Simulation summary

Formula; Space group; Method; Remark; net magnetization [μB per atom]; observed
LuCoAl; P3m1; r²SCAN; -; 0.35; -
LiBiHf2S6; No. 12; r²SCAN+rVV10; -; 0.00; -
RbCdI3·H2O; No. 9; r²SCAN+rVV10; -; 0.00; -
La2CuAlO6; No. 148; r²SCAN; -; 0.00; -
SrPd3Ge2; No. 191; r²SCAN; -; 0.00; -
RuOF3; Immm; r²SCAN+rVV10; -; 0.00; -
IrCl2F4; P-1; HSE06; -; 0.00; -
Li3Si; No. 65; PBE; -; 0.00; -
Cs2RbLiS2; P21/m; r²SCAN; -; 0.00; -
Sc3As2; No. 148; r²SCAN; -; 0.20; -
CaSnF6; Cmcm; r²SCAN; -; 0.00; -
S3Cl; No. 2; r²SCAN+D4; -; 0.00; -
lanthanum diantimonide; No. 12; r²SCAN; -; 0.00; -
SbAsTe4; P21; r²SCAN+rVV10; -; 0.00; -
LiZnSbO3; No. 2; r²SCAN+U; -; 0.00; -
Tl2AgBSe4; P-1; PBEsol; -; 0.00; -
palladium(III) chloride; No. 167; r²SCAN+rVV10; -; 0.00; -
RhTe4; No. 14; r²SCAN; -; 0.00; -
KNi2O4; No. 11; r²SCAN+rVV10; the magnetic order is undecided; 0.14; -
Pd4AuHg2Sn; No. 123; r²SCAN; -; 0.00; -
nickel cobalt oxide; No. 74; PBE; -; 0.00; NiCo2O4 (spinel, Fd-3m): saturation moment per atom = 0.179 μB
CsGeSbS4; No. 4; PBE; -; 0.00; -
Rb4Au5; R-3m; r²SCAN; -; 0.00; -
TiNiZn2; No. 225; r²SCAN; -; 0.00; -